Calculated properties

[r²SCAN-D4//ωB97X-D3(BJ)] the gas-phase ion-pair formation e⁻ + HNsBu2 → CH3CHNHCH(CH3)CH2CH3⁺ + C2H5⁻ + e⁻, parent molecule: di-sec-butylamine (remark: not checked against measurements): thermochemical threshold energy at 0 K = 8.54 eV
[PBE0-D3(BJ)//ωB97X-D3(BJ)] gas-phase dissociative electron attachment e⁻ + InMe(iBu) → In(iBu) + CH3⁻ (remark: not checked against measurements): thermochemical threshold energy at 0 K = 1.24 eV
[r²SCAN-D4//ωB97X-D3(BJ)] gas-phase ion-pair formation e⁻ + Al(NEtMe)3 → Al(NEtMe)2⁻ + NEtMe⁺ (rearranged) + e⁻ (remark: not checked against measurements): thermochemical threshold energy at 0 K = 7.89 eV
[ωB97M-V//ωB97X-D3(BJ)] gas-phase ion-pair formation e⁻ + ZnMe(OtBu) → Zn(OtBu)⁺ + CH3⁻ + e⁻ (remark: not checked against measurements): thermochemical threshold energy at 0 K = 11.22 eV
[ωB97M-V//ωB97X-D3(BJ)] gas-phase dissociative ionization e⁻ + MoO2Cl(NMe2) → MoO2(NMe2)⁺ + Cl + 2 e⁻ (remark: not checked against measurements): thermochemical threshold energy at 0 K = 12.34 eV
[PBE0-D3(BJ)//ωB97X-D3(BJ)] gas-phase dissociative ionization e⁻ + TaCl2(NMe2) → TaCl(NMe2) + Cl⁺ + 2 e⁻ (remark: not checked against measurements; a ground state's spin is unsure): thermochemical threshold energy at 0 K = 17.83 eV
[B2GP-PLYP-D3(BJ)//ωB97X-D3(BJ)] the gas-phase dissociative electron attachment e⁻ + Rh(NH2)(OAc)2 → Rh(NH2)(OAc)⁻ (rearranged) + OAc (remark: not checked against measurements): thermochemical threshold energy at 0 K = 1.56 eV
[CCSD(T)//ωB97X-D3(BJ)] gas-phase ion-pair dissociation e⁻ + ZrOF → ZrF⁺ + O⁻ + e⁻ (remark: not checked against measurements): thermochemical threshold energy at 0 K = 13.16 eV
[CCSD(T)//ωB97X-D3(BJ)] gas-phase DEA reaction TaF3Cl + e⁻ → TaF3⁻ + Cl (remark: not checked against measurements): thermochemical threshold energy at 0 K = 3.25 eV
[r²SCAN-D4//ωB97X-D3(BJ)] gas-phase electron-impact dissociative ionization BaS + e⁻ → S⁺ + Ba + 2e⁻ (remark: not checked against measurements): thermochemical threshold energy at 0 K = 15.36 eV
[ωB97M-V//ωB97X-D3(BJ)] gas-phase EI fragmentation pathway ZnH(NiPr2) + e⁻ → [ZnH]⁺ + NiPr2 + 2e⁻ (remark: not checked against measurements): thermochemical threshold energy at 0 K = 10.91 eV
[B2GP-PLYP-D3(BJ)//ωB97X-D3(BJ)] gas-phase DI channel e⁻ + SiHCl2Br → 2e⁻ + SiHClBr⁺ + Cl (remark: not checked against measurements): thermochemical threshold energy at 0 K = 12.27 eV
[B2GP-PLYP-D3(BJ)//ωB97X-D3(BJ)] gas-phase dissociative ionization e⁻ + IrCp(PF3) → Ir(PF3) + Cp⁺ + 2 e⁻ (remark: not checked against measurements; a ground state's spin is unsure): thermochemical threshold energy at 0 K = 11.50 eV
[r²SCAN-D4//ωB97X-D3(BJ)] the gas-phase dissociative electron attachment e⁻ + GaMe2(NMe3) → GaMe(NMe3) + CH3⁻ (remark: not checked against measurements): thermochemical threshold energy at 0 K = 1.82 eV
[ωB97M-V//ωB97X-D3(BJ)] gas-phase dissociative electron attachment e⁻ + MoO2(NMe2)2 → MoO(NMe2)2 + O⁻ (remark: not checked against measurements): thermochemical threshold energy at 0 K = 5.00 eV
[r²SCAN-D4//ωB97X-D3(BJ)] the gas-phase dissociative electron attachment e⁻ + ZrEtCl → ZrEt⁻ + Cl (remark: not checked against measurements; a ground state's spin is unsure): thermochemical threshold energy at 0 K = 4.79 eV